Calculated properties

the gas-phase dissociation LaCp2Br → LaCp2 + Br was studied in r2SCAN-D4//ωB97X-D3(BJ) (remark: not checked against measurements), where its bond strength (BDE, 0 K) equals 4.71 eV. An O atom (bonded to 4 In; 2.53 Å from the defect) at an O vacancy (charge +2; the missing O was bonded to 4 In; nearest metals In at 2.4 Å, In at 2.4 Å, In at 2.6 Å, In at 2.7 Å and Ga at 3.3 Å) in In-Ga-Zn oxide (amorphous, 3:2:1 metal atomic ratio) was studied in r2SCAN (remark: such values missed their lab check; a learned potential made the glass; includes a lasting rearrangement of the glass), where its ¹⁷O NMR quadrupolar coupling parameter C_Q equals 4.88 MHz and its quadrupolar asymmetry equals 0.29. A substrate-free layer, 0.7 nm thick, parallel to the (110) plane of Nb in Im-3m (slab of 3 atomic layers, ordered H adlayer (6.4 atoms/nm²) on the top surface) was studied in r2SCAN, where its Fermi-level DOS normalized per conductor atom equals 1.10 states/(eV atom). Within PBEsol on HSE06 geometries, germanium substituting for silicon adjacent to boron substituting for silicon in beta-N4Si3 (charge 0, spin 1/2, about Cs symmetry, nucleus: N with 3 Si at 1.74 to 1.75 Å, 2.81 Å from the atom with the most spin, mean of 2 alike) is found to have a ¹⁴N Fermi contact hyperfine constant of 3.69 MHz, an axial part b of the ¹⁴N hyperfine interaction (A∥ = a_iso + 2b) of 4.70 MHz, a quadrupolar coupling constant C_Q for nitrogen-14 of -1.39 MHz and a local spin population from Voronoi analysis of 0.089 electrons. An O atom (bonded to 2 In and 1 Ga; 2.98 Å from the defect) at an O vacancy with one H 3.0 Å away (charge +1; as H on metal; the missing O was bonded to 2 In and 2 Ga; the metals nearest to the vacant site are In at 2.2 Å, Ga at 2.4 Å, Ga at 2.4 Å, In at 2.8 Å and Ga at 3.4 Å) in amorphous In-Ga oxide (In:Ga = 1:1) was studied in HSE06 on r2SCAN geometries (remark: such values missed their lab check; a learned potential made the glass), where its ¹⁷O NMR quadrupolar coupling parameter C_Q equals -4.77 MHz. gaseous AlCl(SH) (name: chloro(sulfanyl)aluminium) was studied in G0W0@ωB97X-D3(BJ)//ωB97X-D3(BJ) (remark: not checked against measurements), where its binding energy of the occupied level numbered 7 from the HOMO, degenerate sets counted once equals 14.1 eV, its binding energy of the occupied level numbered 8 from the HOMO, degenerate sets counted once equals 14.9 eV, its binding energy of the occupied level numbered 9 from the HOMO, degenerate sets counted once equals 15.1 eV, its binding energy of the occupied level numbered 10 from the HOMO, degenerate sets counted once equals 22.6 eV and its binding energy of the occupied level numbered 11 from the HOMO, degenerate sets counted once equals 25.0 eV. Within harmonic transition-state theory on RPBE//rev-vdW-DF2, the reaction Ti(N(CH3)2)Cl2* → Ti(N(CH3)2)Cl* + Cl* on Si-terminated C49-TiSi2(021) (axes a < c < b) is found to have a log10 k_f(200 °C) in s⁻¹ of 8.5, a log10 k_f(300 °C) in s⁻¹ of 9.1, a log10 k_f(400 °C) in s⁻¹ of 9.6 and a log10 of the site-normalized backward rate constant in s⁻¹ at unit coverages, 300 °C of 7.7. Within r2SCAN+rVV10, the ligand transfer F* + GaCl3 → Cl* + GaFCl2, which hands Cl to a top Sc atom (originally bonded to 5 F) on fivefold-coordinated site on ScF3(100) (A = 1.62 nm² per surface cell) (remark: not checked against measurements) is found to have an energy of the most stable bound state found, relative to the separated reactants of -2.58 eV and a ΔE (most strongly bound state found → separated products) of 2.97 eV. Within RPBE, the fcc Cu Σ7(111) twist GB with a solute B atom (one segregated atom for every 1.16 nm² of boundary) (remark: only its sign in r2SCAN was checked against measurements) is found to have a Δ(2γ_int) per solute atom in the Rice-Wang model, solute in the as-cleaved position (negative = embrittling) of 0.96 eV. Within r2SCAN+rVV10, the reaction Si-O + H2 → Si-H + H-O of one molecule with one Si-O bond in x = 1.5 composition of a-SiOₓ modeled by Si44O66 (at one 1.65 Å bond picked for a low product, with the attacked Si bonded to 2 O and 2 Si, and the leaving O to 2 Si at an angle of 153° to the bond) (remark: not checked against measurements; the glass is a bond-switching model) is found to have a reactant complex energy with respect to the isolated molecule and the empty glass of 0.04 eV. Within PW6B95-D3(BJ)//ωB97X-D3(BJ), the gas-phase ligand exchange Ni(acac)2 + Si2H6 → NiH(acac) + CH3C(O)CHC(CH3)OSiH2SiH3 (acac: acetylacetonate) (remark: not checked against measurements; a ground state's spin is unsure) is found to have a reaction enthalpy ΔH_r (298 K) of 136.0 kJ mol⁻¹. Within DD-PBE0 on HSE06 geometries, boron substituting for carbon adjacent to aluminum substituting for silicon in 4H-CSi (4H polytype, charge +1, spin 1/2, on the hexagonal site of Si and the quasi-cubic site of C, about Cs symmetry, nucleus: C with 3 Si at 1.86 to 1.89 Å and 1 Al at 1.93 Å, 3.38 Å from the atom with the most spin, mean of 2 alike) (remark: this charge is never the stable one; probably depends on the cell's size) is found to have an A_iso(¹³C) of 2.00 MHz, a ¹³C anisotropic hyperfine parameter b (A∥ = a + 2b) of 3.28 MHz and a local spin population from Voronoi analysis of 0.029 electrons. Within r2SCAN on HSE06 geometries, ruthenium substituting for aluminum in sapphire (Al2O3) (charge -2, spin 1/2, about C1 symmetry, nucleus: O with 4 Al at 1.79 to 2.09 Å, 4.31 Å from the atom with the most spin) (remark: this charge is never the stable one) is found to have a ¹⁷O quadrupole coupling constant of -2.18 MHz and a local spin population from Voronoi analysis of 0.003 electrons. Within r2SCAN+rVV10, the reaction Ge-Ge + CH3OH → Ge-OCH3 + H-Ge of one molecule with one Ge-Ge bond in amorphous GeSe (at one 2.47 Å bond picked as typical, with the attacked Ge bonded to 2 Se and 2 Ge, and the leaving Ge to 2 Se and 2 Ge at angles of 91°, 102° and 151° to the bond, in the product) (remark: a learned potential made the glass; other bonds change too) is found to have a separation between the attacked Ge and the departing Ge of 3.43 angstrom, a d(Ge–O) between the attacked atom and the O from the molecule of 1.82 angstrom, an interatomic distance between the reacting molecule's O and the migrating H of 2.36 angstrom and a distance between the leaving Ge and the transferred H of 1.53 angstrom. Scandium substituting for zinc in S3SeZn4 in P-43m (alloy with ordered site occupancies) was studied in DD-RSH-CAM (remark: a lower state may be missing; a further charge may be stable; this method missed its lab check), where its highest stable charge state equals 1 e and its lower end of the stable charge-state range equals -1 e. The band of the symmetric C-H stretch of CH3 bonded to N (8 modes per cell) at the reacting site after the step Hf(NMe2)4 → Hf(NMe2)3* + NMe2* on adsorbate-free GaN(10-10) (A_cell = 1.0 nm²) was studied in rev-vdW-DF2 (remark: the product may have lower forms), where its intensity-weighted mean harmonic frequency equals 2867 1/cm. Silver diffusing by the vacancy mechanism in Al3Ni2 in P-3m1 (substituting for Ni, as a complex with a vacant Ni site) was studied in RPBE on r2SCAN geometries (remark: not checked against measurements; the whole cell distorts, so it may depend on the cell's size; an upper bound; activation energies built on it missed their lab check), where its E_m along [001] equals 2.52 eV, its upper bound on the 3D migration barrier equals 2.65 eV and its highest transition-state energy among the impurity hops, referenced to the ground-state impurity–vacancy complex equals 1.96 eV. The band of the rock of CH2 bonded to C and Ru (mixed with the wag of CH2 bonded to C and Ru; one mode per cell) at the reacting site after the step O-H* + Ru(EtCp)(dmpd) → O-Ru(dmpd)* + EtCpH (dmpd = 2,4-dimethylpentadienyl) on (101) surface of α-cristobalite SiO2 with 4.9 Q³ silanols/nm² (A_cell = 1.6 nm²) was studied in rev-vdW-DF2 (remark: not checked against measurements; the product may have lower forms), where its infrared intensity per cell for polarization perpendicular to the surface equals 6.5 km/mol. Within HSE06 ΔSCF on r2SCAN+rVV10 geometries, a surface Ga atom (bonded to 3 O, and to O of the adsorbate; 0.2 Å below the adsorbate-free surface's top heavy atom) beside reacted MoO2Cl2 (split into ClMoO2 (on Ga and O) and Cl (on Ga)) on clean β-Ga2O3(010) surface (surface concentration Γ = 0.73 nm⁻²) (remark: its lab check passed, but had no case like this; the surface is metastable, as it has a lower form; its calibration, in a metal, may not carry over; other products may be lower) is found to have a Ga 2p3/2 binding energy (referenced to the vacuum level of the adsorbate-free surface, calibrated to one measured line) of 1123.05 eV. the aqueous cleavage of the Si-C bond of Si(OH)3-CH3 (a cluster model of a low-k organosilicate) by HF (4 further explicit waters, etchant at 1 mol/L, associative path) was studied in r2SCAN-D4/SMD//B3LYP-D4 (remark: this method missed its lab check; the change with temperature is unreliable), where its log10 of the per-bond transition state theory rate in s⁻¹ at 80 °C in 1 M etchant equals -11.1. Within r2SCAN, an excess Na atom in non-crystalline Ni60Nb40 (optimized from starting points in the largest free-volume pockets, avg. over sites) (remark: a learned potential made the glass) is found to have an electrons lost by Na at its resting site (Bader analysis) of 0.72 e, a V_Bader(Na) at the energy minimum of 6.9 Å^3, a local magnetic moment of Na in the relaxed position of 0 μ_B and a relaxed NN distance around Na of 2.52 angstrom. An O atom (bonded to 2 Ga and 1 Zn; 3.64 Å from the defect) at an O vacancy with one H 2.2 Å away (charge -1; as H on metal; the missing O was bonded to 3 Ga; the metals nearest to the vacant site are Ga at 1.6 Å, Ga at 1.6 Å, Ga at 2.5 Å, Ga at 3.2 Å and Ga at 3.3 Å) in In-Ga-Zn oxide (amorphous, 1:3:2 metal atomic ratio) was studied in r2SCAN (remark: not checked against measurements; a learned potential made the glass; metals trap two of the electrons, and in HSE06 such forms are almost never as stable as charge +1; without the cell's charged background, about 0.2 eV higher per unit of positive charge; with the core hole its sign may differ), where its initial-state O 1s core-level shift (CLS) from the mean O binding energy in the defect-free film equals -0.20 eV and its defect-induced initial-state shift in the O 1s binding energy of the same atom equals -0.17 eV. Within r2SCAN, an O vacancy near the interface of amorphous HfO2 on amorphous SiO2 (model 2) (1.2 Å into the amorphous SiO2 from interface 1, total charge 0, reaction: Si-Si + H2O → Si-OH + H-Si) (remark: one path at one site in one model; not checked against measurements) is found to have an activation energy of the forward reaction of 2.01 eV, a barrier height for the reverse reaction of 2.28 eV and a total-energy change from initial to final state of -0.27 eV. N_O with added H near the a-Al2O3/a-InGaZnO4 interface (distance from interface 2 into the amorphous InGaZnO4: 0.6 Å) was studied in TASK (remark: one site in one model; the glass itself may hold the carrier; the passivant doesn't stay bonded at the defect; includes a wider rearrangement of the stack; an unsure charge correction; the same calculation in HSE06 missed its lab check), where its (+6/0) charge transition level above the VBM of amorphous InGaZnO4 equals 0.61 eV.